Q: What does r2SCAN meta-GGA give for a vacancy of N in BN (space group F-43m) (in its lowest form at each charge) (remark: not checked against measurements)?
A: The (0/−) acceptor level above the valence band is 4.14 eV, the pressure coefficient of ε(0/-1) − EV is 2 meV/GPa and the pressure coefficient of the depth of the (0/-1) charge transition level below the conduction band edge is 2 meV/GPa.

Q: What does PBEsol + dilute-defect thermodynamics give for Lu_Al in Al2Lu (space group Fd-3m) (remark: not checked against measurements)?
A: The Arrhenius formation energy at 300 °C at exact stoichiometry is 1.49 eV, the Arrhenius formation energy at 300 °C in Al-rich material (0.2 at.% excess Al) is 2.99 eV and the Arrhenius formation energy at 300 °C in Lu-rich material (0.2 at.% excess Lu) is 0.00 eV.

Q: What does transition-state theory on HSE06-D3(BJ)//r2SCAN+rVV10 give for H2O adsorbed on a full inhibitor layer of benzotriazole (bound by benzotriazole + OH* → C6H4N3* + H2O; 2.1 per nm²) on amorphous SiO2 with 4.1 OH per nm² (1.45 nm² cell, gas at 10 Pa) (remark: r2SCAN+rVV10 missed its lab check on layers' densities and losses; one patch of a glass that a learned potential made; the slab has a lower form)?
A: The log10 of the equilibrium site occupancy (fraction of sites) by the intact molecule at 250 °C, neglecting reactions is -6.8.

Q: What does r2SCAN+rVV10 give for a slab model of the monoclinic Hf0.5Zr0.5O2 (110) surface (P21/c, free-standing, 8 cation layers) (Hf and Zr on alternate atomic planes, top and bottom surfaces each with 3 O exchanged for 3 NH per 38 Å² cell) (remark: not checked against measurements)?
A: The in-plane surface stress τ in the direction of the 5.27 Å cell vector (positive in tension) is -2.17 N/m, the surface stress σs perpendicular to the 5.27 Å cell vector (negative if compressive) is 1.07 N/m and the unsigned shear surface stress along the cell's 5.27 Å side is 0.15 N/m.

Task: estimate the CCSD(T)//ωB97X-D3(BJ) result for vapor-phase Ni(C2H4)(CO) splitting into neutral Ni(CO) and C2H4 fragments (remark: not checked against measurements; some of this molecule's thresholds have a large triples correction).
Answer: BDE(0 K) 1.69 eV

Task: estimate the PBE0-D3(BJ)//ωB97X-D3(BJ) result for the gas-phase dissociative electron attachment e⁻ + BH2(OMe) → BH(OMe) + H⁻ (remark: not checked against measurements).
Answer: thermochemical threshold at 0 K 3.67 eV

Q: What does r2SCAN-D4//ωB97X-D3(BJ) give for the dissociation of an isolated AsFBr molecule into AsF and Br⁻ upon capture of a free electron (remark: not checked against measurements)?
A: The thermochemical threshold at 0 K is -0.45 eV.

Task: estimate the LAK result for La3InC (space group Pm-3m) (r2SCAN structure).
Answer: average Fermi velocity 2.94 ×10⁵ m/s